| formula | space group | system | theory | remark | result |
|---|---|---|---|---|---|
| magnesium oxide | Fm-3m | Mg-site Pd (PdMg), N↑ − N↓ equivalent to 1 μB at q = +1 and 2 μB at q = 0 | DD-r²SCAN | the carrier changes its orbital on the way; from an extrapolated curve; such barriers missed their lab check, and real ones can be far lower | classical hole capture barrier at charge 0 from the configuration coordinate diagram 0.33 eV |
| cubic gallium phosphide | - | H interstitial (H_i), net spin moment: 0 μB for charge +1, 1 μB for charge 0, metastable defect configuration for charge +1 | HISS | one charge is never the lowest (negative U); from an extrapolated curve; such barriers missed their lab check, and real ones can be far lower | classical thermal barrier for electron capture from the 1D configuration-coordinate model, starting charge state +1 0.32 eV |
| C-type yttria | - | Y-site Ni (NiY), 6-fold O-coordinated Y site, mean distance 2.28 Å, total magnetic moment 1 μB for q = -2 and 0 μB for q = -3, metastable configuration for q = -3 | HISS | it has rearranged away from the named sites; a lower electronic state was found; one charge would lose its carrier to a band; one vibration describes it poorly; such barriers missed their lab check, and real ones can be far lower | classical thermal barrier for electron capture from the 1D configuration-coordinate model, starting charge state -2 0.56 eV; nonradiative electron capture barrier in the Marcus approximation, charge state -2 before capture 0.51 eV |
| cubic Sc2O3 | Ia-3 | N on O's site, net spin 1 μB at charge +4 and 2 μB at charge +3, in a metastable form at charge +3 | r2SCAN | it has rearranged away from the named sites; one charge is never the lowest (negative U); a lower electronic state was found; from an extrapolated curve; such barriers missed their lab check, and real ones can be far lower | classical thermal barrier for electron capture from the 1D configuration-coordinate model, starting charge state +4 0.19 eV |
| cubic indium phosphide | F-43m | In-site Ag (AgIn), N↑ − N↓ equivalent to 1 μB at q = -1 and 0 μB at q = -2 | DD-r²SCAN | such barriers missed their lab check, and real ones can be far lower | classical thermal barrier for electron capture from the 1D configuration-coordinate model, starting charge state -1 0.70 eV; nonradiative electron capture barrier in the Marcus approximation, charge state -1 before capture 0.88 eV; Marcus barrier for hole capture in charge state -2 0.70 eV |
| hexagonal lanthana | - | O-site N (NO), net spin moment: 1 μB for charge +6, 0 μB for charge +5, metastable defect configuration for charge +5 | r2SCAN | it has rearranged away from the named sites; one charge is never the lowest (negative U); an unsure charge correction; one charge would lose its carrier to a band; one vibration describes it poorly; the host also self-traps holes; such barriers missed their lab check, and real ones can be far lower | classical hole capture barrier at charge +5 from the configuration coordinate diagram 1.10 eV |
| β-Ga2O3 | C2/m | N on O's site next to a vacancy of O, on the O site with 4 Ga neighbours at a mean 2.01 Å and the O site with 4 Ga neighbours at a mean 2.01 Å, net spin 1 μB at charge +2 and 0 μB at charge +1, in a metastable form at charge +2 | r2SCAN | the host also self-traps holes; such barriers missed their lab check, and real ones can be far lower | classical hole capture barrier at charge +1 from the configuration coordinate diagram 0.19 eV |
| bixbyite indium(III) oxide | - | O-site As (AsO), net spin moment: 0 μB for charge +5, 1 μB for charge +4, metastable defect configuration for charge +5 | r2SCAN | it has rearranged away from the named sites; one charge is never the lowest (negative U); an unsure charge correction; one vibration describes it poorly; from an extrapolated curve; such barriers missed their lab check, and real ones can be far lower | classical thermal barrier for electron capture from the 1D configuration-coordinate model, starting charge state +5 0.23 eV; nonradiative electron capture barrier in the Marcus approximation, charge state +5 before capture 0.05 eV |
| wurtzite aluminum nitride | - | Al-site P (PAl), N↑ − N↓ equivalent to 0 μB at q = 0 and 1 μB at q = -1 | HISS | one charge is never the lowest (negative U); the carrier changes its orbital on the way; from an extrapolated curve; such barriers missed their lab check, and real ones can be far lower | classical thermal barrier for electron capture from the 1D configuration-coordinate model, starting charge state 0 0.13 eV |
| 4H-SiC | P63mc | vanadium (V, which isn't a vacancy) on Si's site next to a vacancy of C, on the hexagonal site of C and the hexagonal site of Si, net spin 2 μB at charge +1 and 1 μB at charge 0 | r2SCAN | the spin is unsure; from an extrapolated curve; such barriers missed their lab check, and real ones can be far lower | classical thermal barrier for electron capture from the 1D configuration-coordinate model, starting charge state +1 0.66 eV |
| HZO | Pc | H-W pair (H_i–W_Hf), net spin moment: 1 μB for charge +2, 2 μB for charge +1, metastable defect configuration for charge +1 | HSE06 | the pair isn't bound at some charges; the host also self-traps holes; from an extrapolated curve; such barriers missed their lab check, and real ones can be far lower | classical hole capture barrier at charge +1 from the configuration coordinate diagram 1.61 eV |
| diamond cubic silicon | Fd-3m | B-Au pair (BSi–AuSi), N↑ − N↓ equivalent to 1 μB at q = +1 and 2 μB at q = 0 | HSE06 | the spin is unsure; from an extrapolated curve; such barriers missed their lab check, and real ones can be far lower | classical thermal barrier for electron capture from the 1D configuration-coordinate model, starting charge state +1 1.80 eV; classical hole capture barrier at charge 0 from the configuration coordinate diagram 0.09 eV |
| sinoite (disilicon dinitride oxide) | - | Si-site Mn (MnSi), N↑ − N↓ equivalent to 2 μB at q = +1 and 3 μB at q = 0 | DD-r²SCAN | such barriers missed their lab check, and real ones can be far lower | classical hole capture barrier at charge 0 from the configuration coordinate diagram 0.05 eV; Marcus barrier for hole capture in charge state 0 0.02 eV |
| anatase titanium dioxide | - | Ti-site Y (YTi), N↑ − N↓ equivalent to 2 μB at q = +1 and 1 μB at q = 0 | DD-r²SCAN | the same atoms are lower as another defect; the host also self-traps holes; from an extrapolated curve; such barriers missed their lab check, and real ones can be far lower | classical hole capture barrier at charge 0 from the configuration coordinate diagram 0.02 eV; Marcus barrier for hole capture in charge state 0 0.02 eV |
| sapphire (aluminum oxide) | - | Al-site Zn (ZnAl), N↑ − N↓ equivalent to 1 μB at q = 0 and 0 μB at q = -1 | HSE06 | the carrier changes its orbital on the way; from an extrapolated curve; such barriers missed their lab check, and real ones can be far lower | classical hole capture barrier at charge -1 from the configuration coordinate diagram 0.02 eV |
| tetragonal STO | I4/mcm | Ti-site Ir (IrTi), N↑ − N↓ equivalent to 1 μB at q = 0 and 0 μB at q = -1 | DD-r²SCAN | the carrier changes its orbital on the way; depends on the cell's size; may include a distortion of the host itself; from an extrapolated curve; such barriers missed their lab check, and real ones can be far lower | classical hole capture barrier at charge -1 from the configuration coordinate diagram 0.55 eV |